Compound & Theory & Remark & Result \\
\hline
Amm2 BaTiO3(100) on F-43m GaSb(100) & r2SCAN+rVV10 & - & shortest distance across 3.51 Å \\
tetragonal PdHg(101) deposited on monoclinic As2Se3(010) & r2SCAN+rVV10 with HSE06 band edges & this method failed a lab check: a barrier's change between two metals on one substrate & electron barrier 1.00 eV; hole barrier 0.96 eV \\